DFT results

Crystal  Symmetry  Functional  Result
Ti₂Ta₃Nb₂ intermetallic  C2/m, monoclinic  r2SCAN  elastic constant (C11) 234 GPa; elastic constant (C12) 137 GPa; elastic constant (C13) 128 GPa; elastic constant (C22) 229 GPa; elastic constant (C23) 130 GPa; elastic constant (C33) 246 GPa
indium telluride (InTe₅)  Cm, monoclinic  r2SCAN+rVV10  elastic constant (C44) 2.7 GPa; elastic constant (C55) 6.1 GPa; elastic constant (C66) 4.1 GPa; elastic constant (C15) 1.4 GPa; elastic constant (C25) 6.7 GPa; elastic constant (C35) 7.6 GPa
holmium indium silicide (Ho₁₁In₆Si₄)  I4/mmm, tetragonal  r2SCAN  elastic constant (C11) 140 GPa; elastic constant (C12) 48.1 GPa; elastic constant (C13) 38.6 GPa; elastic constant (C33) 129 GPa; elastic constant (C44) 41.3 GPa; elastic constant (C66) 53.2 GPa
KTaV2O8  Pnma  r2SCAN  elastic constant (C11) 25.5 GPa; elastic constant (C12) 18.2 GPa; elastic constant (C13) 8.6 GPa; elastic constant (C22) 136 GPa; elastic constant (C23) 14.8 GPa; elastic constant (C33) 54.5 GPa
Ti₆CoNi intermetallic  I4/mmm, tetragonal  r2SCAN  elastic constant (C11) 209 GPa; elastic constant (C12) 103 GPa; elastic constant (C13) 99.9 GPa; elastic constant (C33) 143 GPa; elastic constant (C44) 80.7 GPa; elastic constant (C66) 74.9 GPa
O₉P₂Se₂  Cc, monoclinic  r2SCAN  elastic constant (C46) 4.9 GPa
iridium palladium boride (IrPd₃B₂)  C2/m, monoclinic  r2SCAN  elastic constant (C46) -29.6 GPa
NaLaGa4S8  Fddd  r2SCAN  elastic constant (C11) 106 GPa; elastic constant (C12) 21.0 GPa; elastic constant (C13) 19.3 GPa; elastic constant (C22) 82.0 GPa; elastic constant (C23) 24.1 GPa; elastic constant (C33) 55.6 GPa
Ca2YTaO6  Pc  r2SCAN  elastic constant (C46) 2.1 GPa
lanthanum aluminum sulfide (La₅AlS₄)  I4/m, tetragonal  r2SCAN+rVV10  elastic constant (C16) 25.3 GPa
calcium molybdenum oxide (CaMoO₃)  P2₁/c, monoclinic  r2SCAN+U  elastic constant (C44) 110 GPa; elastic constant (C55) 83.9 GPa; elastic constant (C66) 67.1 GPa; elastic constant (C15) -17.2 GPa; elastic constant (C25) 6.2 GPa; elastic constant (C35) -0.3 GPa
LaY2TaO7  Cmcm  r2SCAN  elastic constant (C11) 279 GPa; elastic constant (C12) 102 GPa; elastic constant (C13) 103 GPa; elastic constant (C22) 274 GPa; elastic constant (C23) 112 GPa; elastic constant (C33) 316 GPa
lanthanum gold zinc silicide (LaAuZn₂Si)  Imm2, orthorhombic  r2SCAN  elastic constant (C11) 161 GPa; elastic constant (C12) 43.0 GPa; elastic constant (C13) 83.3 GPa; elastic constant (C22) 165 GPa; elastic constant (C23) 75.5 GPa; elastic constant (C33) 145 GPa
IO₂  P2₁/c, monoclinic  r2SCAN+rVV10  elastic constant (C11) 49.1 GPa; elastic constant (C12) 13.1 GPa; elastic constant (C13) 20.4 GPa; elastic constant (C22) 58.8 GPa; elastic constant (C23) 21.4 GPa; elastic constant (C33) 68.9 GPa
C₈H₉N₃O₂S₂  P1̄, triclinic  r2SCAN+rVV10  elastic constant (C11) 22.7 GPa; elastic constant (C12) 8.2 GPa; elastic constant (C13) 8.3 GPa; elastic constant (C22) 27.8 GPa; elastic constant (C23) 11.8 GPa; elastic constant (C33) 31.7 GPa
Bi2CuSbS5  Cmc21  r2SCAN  elastic constant (C44) 21.4 GPa; elastic constant (C55) 19.2 GPa; elastic constant (C66) 10.6 GPa
Ca₅YAu₆ intermetallic  Immm, orthorhombic  r2SCAN  elastic constant (C11) 95.4 GPa; elastic constant (C12) 44.0 GPa; elastic constant (C13) 41.9 GPa; elastic constant (C22) 92.7 GPa; elastic constant (C23) 45.0 GPa; elastic constant (C33) 93.2 GPa
In2GeSe  I-42d  r2SCAN+rVV10  elastic constant (C11) 66.7 GPa; elastic constant (C12) 43.2 GPa; elastic constant (C13) 40.9 GPa; elastic constant (C33) 72.4 GPa; elastic constant (C44) 29.0 GPa; elastic constant (C66) 31.3 GPa
lanthanum scandium phosphide (LaScP)  I4/mmm, tetragonal  r2SCAN  elastic constant (C11) 125 GPa; elastic constant (C12) 49.0 GPa; elastic constant (C13) 50.3 GPa; elastic constant (C33) 96.3 GPa; elastic constant (C44) 38.0 GPa; elastic constant (C66) 54.6 GPa
Ba2HoCu3O7  Pmmm  r2SCAN  elastic constant (C44) 58.3 GPa; elastic constant (C55) 47.6 GPa; elastic constant (C66) 98.9 GPa
LaPt₄Ga intermetallic  P6̄m2, hexagonal  r2SCAN  elastic constant (C11) 245 GPa; elastic constant (C12) 125 GPa; elastic constant (C13) 126 GPa; elastic constant (C33) 330 GPa; elastic constant (C44) 17.8 GPa
barium gallium tin arsenide (Ba₂GaSnAs)  P2₁/m, monoclinic  r2SCAN+rVV10  elastic constant (C11) 45.4 GPa; elastic constant (C12) 15.2 GPa; elastic constant (C13) 21.3 GPa; elastic constant (C22) 76.8 GPa; elastic constant (C23) 19.3 GPa; elastic constant (C33) 50.3 GPa
BrCl₄Cs₅  I4/m, tetragonal  r2SCAN+rVV10  elastic constant (C16) 7.1 GPa
TiTaCr intermetallic  Imma, orthorhombic  r2SCAN  elastic constant (C11) 201 GPa; elastic constant (C12) 85.2 GPa; elastic constant (C13) 99.8 GPa; elastic constant (C22) 233 GPa; elastic constant (C23) 106 GPa; elastic constant (C33) 176 GPa